First-principles data

* L12 Cu3Au (Pm-3m, No. 221), Sc dopant on an Au site (ScAu), 1 in every 8 substituted: HSE06 (remark: doubtful) substitution energy -0.16 eV